DFT results

PBEsol predicts that a film with its surfaces parallel to the (101) planes of Ti$_4$SiBi$_2$ (≈9-Å-thick layer, indices in the ordered crystal's lattice basis) has a near-Fermi-level density of states (DOS, window half-width ≈ 0.2 eV) of 1.250 states/eV per atom.
PBEsol gives double perovskite La2ZnIrO6(010) (8.6 Å film) a work function φ of 4.52 eV.
GW (G₀W₀@HSE06) gives Zn4HgSeTe4 [P1] a theoretical E$_g$ of 1.97 eV.
r2SCAN predicts that Fe$_6$CoGe [R$\bar{3}$m, rhombohedral] has a lattice parameter a of 4.055 Å and a c-axis lattice parameter of 19.95 Å.
r²SCAN+D3(BJ)-ATM gives InAlS$_3$ [C2/m, monoclinic] a m$_e$* of 0.30 m0.
PBEsol predicts that MgY$_2$Pd$_3$Al$_4$ [P$\bar{4}$m2, tetragonal] has a near-Fermi-level density of states (DOS, window half-width ≈ 0.4 eV) of 0.586 states/eV per atom.
HSE06 predicts that a film with its surfaces parallel to the (110) planes of LaCoPdP$_2$ (t$_{film}$ ≈ 8 Å, surface ∥ parent {100}_tet, Ru replacing the outermost Co) has a theoretical E$_g$ of 0.00 eV.
r2SCAN predicts that Ag replacing Pt in La$_4$Pt [I4/m, tetragonal] (1 out of 5) has a lattice parameter a of 9.320 Å, a c-axis lattice parameter of 3.797 Å, an avg. dopant–NN distance (8 neighbors) of 3.241 Å and a relative change in volume per atom of -0.011 %.
r2SCAN predicts that Ir replacing vanadium in MgVO$_3$ [Cmcm, orthorhombic] (1 out of 6) has a lattice parameter a of 5.286 Å, a unit-cell parameter b of 9.928 Å, a c-axis lattice parameter of 5.172 Å, an average distance from the impurity site to its closest neighbour of 1.943 Å and a relative change in volume per atom of -3.049 %.
SG4 predicts that Al substituting for Zn (site 2 of 5) in Y2AuZn7 [C222] (1 in 21) (remark: doubtful: it includes the strain energy of another functional's geometry) has a substitutional energy of -0.39 eV.
optPBE-vdW predicts that a neutral Zn-on-vanadium antisite (7-fold site) in ZnV$_2$O$_6$ [Amm2, orthorhombic] (relative to the pure elements, supercell of 36 atoms) (remark: doubtful: it includes the strain energy of another functional's geometry) has an E$_{form}$ of 9.44 eV.
HSE06 predicts that Sn$_4$Cd$_2$Te$_5$S [Cmmm, orthorhombic] (remark: doubtful: the cell and its end members may not have kept one structure) has an energy relative to the composition-weighted average of Sn$_2$CdS$_3$ and Sn$_2$CdTe$_3$ in their I4/mmm forms of 20.05 meV/atom.
PET-OMat-S (machine-learned potential) predicts that Hg$_8$N$_4$ICl$_3$ [P$\bar{3}$m1, trigonal] has an average volume per atom of 28.5 Å^3/atom.
r²SCAN+D3(BJ) gives an α-AgVO$_3$(001) slab (thickness t = 10.6 Å) (remark: doubtful: it includes the strain energy of another functional's geometry) a surface formation energy of 0.62 J/m2.
PBEsol predicts that a La$_3$Pd$_2$Si$_2$N$_3$(100) slab [I4/mmm, tetragonal] (thickness t = 5.8 Å) has a theoretical E$_g$ of 0.00 eV.
r2SCAN predicts that Pb substituting for Y (site 2 of 2) in Gd3YO6 [R-3] (1 in 4) has a net spin magnetisation per cell of 85 μB and a maximum atom-resolved spin moment of 6.915 μB.
PBEsol gives FePt3 [P4/mmm] a lattice parameter a of 3.869 Å and a c-axis lattice parameter of 3.827 Å.
MS-PBEl predicts that a neutral Pt-on-Zr antisite (site 1 of 2) in Zr$_2$SnPtSe$_8$ [P3m1, trigonal] (36-atom supercell) has a theoretical widest band gap in the vicinity of the Fermi level of 0.325 eV and a theoretical occupied-unoccupied gap of 0.325 eV.
r²SCAN+SOC gives Mo$_4$BSi [P4/mcc, tetragonal] an average volume per atom of 13.3 Å^3/atom.
SCAN predicts that a neutral Si-site vacancy in Hf$_2$NbSiC$_4$ [Pmc2$_1$, orthorhombic] (relative to the pure elements, supercell of 32 atoms) (remark: doubtful: it includes the strain energy of another functional's geometry) has an E$_{form}$ of 3.51 eV.
PBEsol predicts that O replacing F (site 1 of 3) in CaCuF$_5$ [C2/c, monoclinic] (10% O doping) (remark: not the ground state) has a near-Fermi-level density of states (DOS, window half-width ≈ 0.4 eV) of 0.326 states/eV per atom, a spin polarization around the Fermi energy of -40.27 %, a net spin magnetisation per cell of 3.007 μB and a maximum atom-resolved spin moment of 0.706 μB.
rev-vdW-DF2 gives a neutral Rh-on-vanadium antisite in Hf$_2$V$_3$Rh [R$\bar{3}$m, rhombohedral] (24-atom supercell) a near-Fermi-level density of states (DOS, window half-width ≈ 0.4 eV) of 0.930 states/eV per atom.
HSE06 predicts that Cd4ZnS4Se [Imm2] has a theoretical E$_g$ of 1.98 eV.
MS-B86bl gives D019 Fe$_3$Ga a near-Fermi-level density of states (DOS, window half-width ≈ 0.4 eV) of 0.630 states/eV per atom, a spin polarization around the Fermi energy of -37.75 % and a maximum atom-resolved spin moment of 2.401 μB. Experiment gives Fe3Ga (Fm-3m) an ordered moment of 1.5 μB (for Fe, 298 K, site A).
HSE06 predicts that a neutral H-site vacancy in LiPdH [P4/mmm, tetragonal] (relative to the pure elements, supercell of 48 atoms) (remark: doubtful: it includes the strain energy of another functional's geometry) has an E$_{form}$ of 0.12 eV.
PET-OMat-S (machine-learned potential) predicts that a neutral Ga-site vacancy (site 2 of 2) in InGa$_3$Al$_4$As$_8$ [C2, monoclinic] (relative to the pure elements, supercell of 32 atoms) has an E$_{form}$ of 3.17 eV.
HSE06 gives an InGaTe(11$\bar{2}$0) slab [P3m1, trigonal] (thickness t = 10.4 Å) a theoretical E$_g$ of 0.00 eV.
PBEsol gives Si replacing Al in CuAl$_2$O$_4$ [I4$_1$/amd, tetragonal] (1 out of 8) a near-Fermi-level density of states (DOS, window half-width ≈ 0.4 eV) of 0.460 states/eV per atom, a spin polarization around the Fermi energy of -70.13 %, a net spin magnetisation per cell of 3 μB and a maximum atom-resolved spin moment of 0.534 μB.
vdW-DF-C09 predicts that a neutral Y self-interstitial in YRuIn$_5$ [P4/mmm, tetragonal] (28-atom supercell) has a near-Fermi-level density of states (DOS, window half-width ≈ 0.4 eV) of 0.422 states/eV per atom.
HSE06 predicts that In$_2$TeS [Pmn2$_1$, orthorhombic] (remark: doubtful: it includes the strain energy of another functional's geometry) has a formation enthalpy of -0.45 eV atom⁻¹.
HSE06 gives the (100) surface of NaBaAgSnSe4 [I-4] (14.8 Å film) a conduction band minimum below the vacuum level of 3.94 eV.
HSEsol predicts that a neutral O-site vacancy (site 1 of 5) in Cd$_5$B$_3$O$_9$F [Cm, monoclinic] (36-atom supercell) has a theoretical widest band gap in the vicinity of the Fermi level of 2.661 eV and a theoretical occupied-unoccupied gap of 2.661 eV.